With revPBE, we obtain for delta-NbN (remark: doubtful: it includes the strain energy of another functional's geometry) an energy relative to the WC type structure of 180.9 meV/atom.
Calculations on VN [P6<sub>3</sub>/mmc] with CHGNet 0.3.0 (machine-learned potential) yield an energy relative to the WC type structure of 2.57 meV/atom.